First-principles data

| Crystal | Symmetry | Case | Theory | Remark | Result | observed |
|---|---|---|---|---|---|---|
| GeS (germanium monosulfide) | - | atomically thin sheet | HSE | - | calculated E_g^dir 1.940 eV | - |
| ordered In₀.₅Al₀.₅Sb | #156 | -1% uniaxial strain along [11-20] | r²SCAN | - | lowest q = 0 optical phonon frequency ν_opt (minus sign if imaginary) 39.72 cm⁻¹ | - |
| Rh (rhodium) | #225 | - | GGA-PBE | doubtful | bulk elastic modulus 258 GPa | bulk modulus = 270.4 GPa (298 K, isothermal) |
| HfMn6Ga6 | P6/mmm | on the lattice of HfMn6Sn6 | GGA-PBEsol | - | net magnetic moment μ 1.15 Bohr magnetons per atom | - |
| MoSeTe | P-6m2 | - | GGA-PBE | doubtful | directionally averaged hole effective mass (harmonic mean) 1.032 mₑ | - |
| Al2 Ca1 O6 Ti1 | #155 | - | r²SCAN | - | volume per atom 9.6 Å³/atom | - |
| Co1 Fe6 Ni5 | #123 | +3% biaxial strain in the (001) plane | WC | doubtful: the average over energy may be far from the value at the Fermi level itself, and can even change the other way | near-Fermi-level density of states (DOS, window half-width ≈ 0.4 eV) 0.840 states/eV per atom | - |
| Al5 As1 Ga1 P5 | #8 | - | HSE06@PBE | - | calculated E_g^dir 2.555 eV | - |